Computed values

orthorhombic CdHg3SeTe3 [Pmm2]
functional: SOGGA
bulk modulus: 45 GPa

Ag2Zn [I4/mmm], -1.2% biaxial strain in the (100) plane
functional: DFT-r2SCAN
lattice constant a: 2.893 Å
lattice constant c: 11.50 Å
density: 9.706 g/cm³
mean distance to the nearest neighbour: 2.721 Å
shortest distance from Zn to its first shell of neighbours: 2.721 Å
longest distance from Zn to its first shell of neighbours: 2.893 Å

monoclinic Mo5Sc [C2/m], at 12 GPa
functional: MACE-MPA-0 (machine-learned potential)
volume: 15.7 Å³/atom

CeFeGe3 [I4mm], +2% uniaxial strain along [001]
functional: DFT-PBEsol
remark: doubtful: the average over energy may be far from the value at the Fermi level itself, and can even change the other way
density of states within about 0.2 eV of the Fermi level: 1.105 states/eV per atom

BiSAt [P21/m]
functional: BEEF-vdW
remark: doubtful
hole mass (harmonic mean over directions): 1.086 m_e

trigonal In5AlAs3Bi3 [P3m1]
functional: DFT-r2SCAN
density: 6.227 g/cm³
mean distance to the nearest neighbour: 2.674 Å
lattice constant a: 4.499 Å
lattice constant c: 22.10 Å
mean distance from the Bi site to its 4 nearest neighbours: 2.839 Å

tetragonal CrCo2Te4 [P-42m]
functional: vdW-DF-cx
remark: not the ground state
density of states within about 0.2 eV of the Fermi level: 0.891 states/eV per atom
spin polarisation near the Fermi level: 22.55 %
largest spin moment on one atom: 0.836 μB

hexagonal NbTiC2 [P-6m2]
functional: DFT (LDA)
volume: 12.2 Å³/atom